DFT results

formula & system & theory & remark & activation barrier [eV] & ΔE‡_rev (adsorbed products) [eV] \\
\hline
otherwise H-terminated Ge(001)-2×1 with −3.0% in-plane strain & reaction Cl* + H* → HCl(g) (recombinative desorption; both atoms leave one Ge atom) with both atoms from the first of two neighbouring top atoms that aren't dimerised (GeH-Cl and GeH-H), 2.41 nm² cell & ωB97M-V//r2SCAN+rVV10 with a CCSD(T) cluster correction & r2SCAN+rVV10 missed its lab check on barriers & 2.12 & 0.77 \\